At the PBEsol level, Al₂O₃ (R3m) shows a static permittivity of 12.6. In the lab, Al2O3 (α, R-3c) shows a static permittivity of 9.5 (ceramic, approximate).